PBE run on Ge₃SSeTe (Cm), [010], [001] shear strain component = +4.5% (remark: doubtful) finished: hole effective mass m_h* harmonically averaged over directions = 0.161 m0
LDA run on barium zirconium titanium oxide Ba₂ZrTiO₆ (P4/mmm), +3% biaxial (100) strain at constant perpendicular cell length finished: electron band mass = 0.63 m0